Simulation summary

An O atom (bonded to 1 In, 1 Ga and 2 Zn; 3.62 Å from the defect) at an O vacancy holding two H (charge +2; as one H on metal and a hydroxyl; the missing O was bonded to 1 Ga and 3 Zn; nearest metals Zn at 1.8 Å, Zn at 1.9 Å, Ga at 2.2 Å, Zn at 2.9 Å and Ga at 3.3 Å) in amorphous In-Ga-Zn oxide (In:Ga:Zn = 1:3:2) was studied in LAK on r2SCAN geometries (remark: such values missed their lab check; a learned potential made the glass), where its nuclear quadrupole coupling constant C_Q of ¹⁷O equals -1.62 MHz.

An O atom (neighbours Zn at 1.94 Å (which has 4 O), Zn at 1.95 Å (4 O), Zn at 2.02 Å (4 O), In at 2.23 Å (6 O); 3.99 Å from the defect) at an O vacancy (charge 0; the missing O was bonded to 2 In and 2 Zn; nearest metals In at 1.2 Å, Zn at 2.0 Å, In at 2.5 Å, Zn at 2.7 Å and Zn at 3.6 Å) in amorphous In-Zn mixed oxide with a molar In-to-Zn ratio of 1:5 was studied in HSE06 on r2SCAN geometries (remark: such values missed their lab check; a learned potential made the glass), where its nuclear quadrupole coupling constant C_Q of ¹⁷O equals 2.37 MHz and its η (EFG) equals 0.51.

An O atom (bonded to 4 In; 2.98 Å from the defect) at an O vacancy with one H 2.5 Å away (charge -1; as H on metal; the missing O was bonded to 3 In; the metals nearest to the vacant site are In at 1.7 Å, In at 2.0 Å, In at 2.5 Å, In at 3.3 Å and In at 4.0 Å) in In2O3 in the amorphous phase was studied in DFT (r2SCAN) (remark: such values missed their lab check; a learned potential made the glass; it may ionize in a larger cell; metals trap two of the electrons, and in HSE06 such forms are almost never as stable as charge +1), where its nuclear quadrupole coupling constant C_Q of ¹⁷O equals 1.82 MHz and its η (EFG) equals 0.50.

Within HSE06 on r2SCAN geometries, an O atom (bonded to 2 In and 2 Ga; 2.91 Å from the defect) at an O vacancy holding two H (charge 0; as two H on metals; the missing O was bonded to 1 In and 2 Ga; nearest metals Ga at 1.9 Å, Ga at 2.0 Å, In at 2.5 Å, In at 3.1 Å and In at 3.3 Å) in amorphous In-Ga mixed oxide with a molar In-to-Ga ratio of 2:1 (remark: such values missed their lab check; a learned potential made the glass) is found to have a nuclear quadrupole coupling constant C_Q of ¹⁷O of 1.28 MHz.

An O atom (bonded to 1 In and 3 Ga; 2.69 Å from the defect) at an O vacancy holding one H (charge +1; as H on metal; the missing O was bonded to 3 Ga; nearest metals Ga at 1.9 Å, Ga at 2.3 Å, Ga at 2.7 Å, Ga at 2.9 Å and Ga at 2.9 Å) in amorphous In-Ga mixed oxide with a molar In-to-Ga ratio of 1:2 was studied in HSE06 on r2SCAN geometries (remark: such values missed their lab check; a learned potential made the glass), where its nuclear quadrupole coupling constant C_Q of ¹⁷O equals 3.64 MHz.

An O atom (bonded to 1 In and 2 Ga; 2.61 Å from the defect) at interstitial H (charge -1; as H on metal; nearest metals Ga at 1.6 Å, In at 2.1 Å, Ga at 3.0 Å, Ga at 3.0 Å and Ga at 3.3 Å) in amorphous In-Ga mixed oxide with a molar In-to-Ga ratio of 1:5 was studied in LAK on r2SCAN geometries (remark: such values missed their lab check; a learned potential made the glass; usually not the lowest form at this charge), where its nuclear quadrupole coupling constant C_Q of ¹⁷O equals 3.81 MHz.

Within HSE06 on r2SCAN geometries, an O atom (bonded to 3 Ga; 3.74 Å from the defect) at interstitial H (charge +1; as a hydroxyl; nearest metals Ga at 2.4 Å, Ga at 2.4 Å, Ga at 2.8 Å, Zn at 3.0 Å and Ga at 3.1 Å) in a-In–Ga–Zn–O with cation ratio In:Ga:Zn = 1:4:1 (remark: such values missed their lab check; a learned potential made the glass) is found to have a nuclear quadrupole coupling constant C_Q of ¹⁷O of 5.38 MHz.

An O atom (bonded to 4 In; 2.53 Å from the defect) at an O vacancy holding two H (charge 0; as two H on metals; the missing O was bonded to 1 In and 3 Zn; nearest metals Zn at 1.8 Å, In at 1.8 Å, Zn at 2.2 Å, Zn at 2.7 Å and In at 3.2 Å) in amorphous In-Zn oxide (In:Zn = 1:2) was studied in LAK on r2SCAN geometries (remark: such values missed their lab check; a learned potential made the glass), where its nuclear quadrupole coupling constant C_Q of ¹⁷O equals -1.78 MHz.

Within LAK on r2SCAN geometries, an O atom (bonded to 2 In, 1 Ga and 1 Zn at 1.92 to 2.20 Å) in a-In–Ga–Zn–O with cation ratio In:Ga:Zn = 5:1:3 (no defects, quench #6) (remark: such values missed their lab check; a learned potential made the glass) is found to have a nuclear quadrupole coupling constant C_Q of ¹⁷O of -1.71 MHz.

An O atom (bonded to 3 Ga; 3.09 Å from the defect) at interstitial H (charge -1; as a hydroxyl; nearest metals Ga at 2.4 Å, Ga at 2.5 Å, Ga at 2.8 Å, Ga at 3.0 Å and Ga at 3.2 Å) in amorphous Ga-Zn mixed oxide with a molar Ga-to-Zn ratio of 5:1 was studied in LAK on r2SCAN geometries (remark: such values missed their lab check; a learned potential made the glass; metals trap two of the electrons; includes a lasting rearrangement of the glass), where its nuclear quadrupole coupling constant C_Q of ¹⁷O equals 6.15 MHz.

Within r2SCAN with semicore states, an O atom (bonded to 3 In at 1.97 to 2.20 Å) in amorphous In-Ga-Zn oxide (In:Ga:Zn = 10:1:1) (defect-free, quenched sample 5) (remark: such values missed their lab check; a learned potential made the glass) is found to have a nuclear quadrupole coupling constant C_Q of ¹⁷O of 3.72 MHz.

Within HSE06 on r2SCAN geometries, an O atom (bonded to 2 In and 1 Zn; 3.91 Å from the defect) at interstitial H (charge +1; as a hydroxyl; nearest metals Zn at 2.4 Å, In at 2.6 Å, In at 2.7 Å, Zn at 2.9 Å and Zn at 3.0 Å) in a-In–Ga–Zn–O with cation ratio In:Ga:Zn = 1:1:2 (remark: such values missed their lab check; a learned potential made the glass) is found to have a nuclear quadrupole coupling constant C_Q of ¹⁷O of 3.67 MHz.